Calculated properties

Calculations on CdMn4S5 in R-3m (+1.5% biaxial strain in the (0001) plane) with DFT-PBEsol yield an out-of-plane strain normal to (0001) of -1.311 %.

With DFT-PBEsol, we obtain for TiSn3S8 in R-3m (+0.75% biaxial strain in the (0001) plane) an out-of-plane strain normal to (0001) of -0.409 %.

With DFT-PBEsol, we obtain for ZrWTi2C4 in R-3m (+1.5% biaxial strain in the (0001) plane) an out-of-plane strain normal to (0001) of -0.967 %.

Calculations on Zn2Sn3O8 in P63mc (-3% biaxial strain in the (0001) plane) with DFT-PBEsol yield an out-of-plane strain normal to (0001) of 3.533 %.